At the r²SCAN level, cubic Ba$_2$PdCuZn$_6$ in Fm$\bar{3}$m, #225 shows a frequency of the uppermost Zn NQR line of 10.2 MHz.
According to r2SCAN+U, A-site-ordered perovskite BiCu$_3$Cr$_4$O$_{12}$ has a frequency of the uppermost O NQR line of 0.466 MHz.